DFT results

Q: What does DFT (PBEsol) give for Sc2Ga4AlInO12 (space group C2, no. 5) (ε_[100] = -1%, uniaxial)?
A: The electron effective mass is 0.34 m_e.

Task: estimate the DFT (LDA) result for Al2TeS4 (space group C2/m, no. 12) ([010]–[100] shear strain: +3%).
Answer: electron effective mass 0.38 m_e

Q: What does DFT (r2SCAN) give for MgBeSi2As4 (space group I-4, no. 82)?
A: The electron effective mass is 0.38 m_e.

Task: estimate the rVV10 result for elemental bromine (Br) (space group Cmce, no. 64) (under an applied pressure of 1 GPa) (remark: doubtful).
Answer: electron effective mass 1.33 m_e

Task: estimate the DFT (LDA) result for CaSnC2O6 (space group R-3, no. 148) (+3% biaxial (0001) strain at constant perpendicular cell length).
Answer: electron effective mass 1.15 m_e

Task: estimate the DFT (PBEsol) result for Bi4SiSe8 (space group F-43m, no. 216).
Answer: electron effective mass 0.21 m_e

Task: estimate the LAK result for TlPbI3 (space group Cmcm) (+1.2% biaxial strain in the (001) plane).
Answer: electron effective mass 0.40 m_e

Q: What does DFT (PBEsol) give for YAlTa2O8 (space group I-4, no. 82)?
A: The electron effective mass is 1.32 m_e.

Q: What does DFT (r2SCAN) give for OI-hafnium dioxide ([001]–[010] shear strain: +4.5%)?
A: The electron effective mass is 1.21 m_e.

Task: estimate the r²SCAN+D3(BJ) result for Sc4SeSTe4 (space group Pm).
Answer: electron effective mass 0.52 m_e

Q: What does PBEsol+D3(BJ)-ATM give for orthorhombic barium titanium oxide ([001]–[010] shear strain: +5.4%) (remark: doubtful)?
A: The electron effective mass is 0.58 m_e.
Experiment gives unstrained BaTiO3 (phase not stated) an electron mass of 10 m_e (smallest effective mass, slightly oxygen-deficient).

Q: What does MVS give for La2SiBr2 (space group P-3m1, no. 164)?
A: The electron effective mass is 0.37 m_e.

Q: What does TASK give for BaSrBi4O8 (space group Cm, no. 8)?
A: The electron effective mass is 0.47 m_e.

Q: What does optB88-vdW give for LaAuO3 (space group Ama2, no. 40) (remark: doubtful)?
A: The electron effective mass is 2.90 m_e.

Q: What does hybrid DFT (HSE06) give for Cu2HgSiSeS2Te (space group Cm, no. 8) (ε_[001] = +3%, uniaxial)?
A: The electron effective mass is 0.16 m_e.

Q: What does hybrid DFT (HSE06) give for zinc-blende ZnTe ([110]–[001] shear strain: +1.2%)?
A: The electron effective mass is 0.11 m_e.
When unstrained ZnTe (cubic, F-43m) is measured, the electron mass is 0.122 m_e.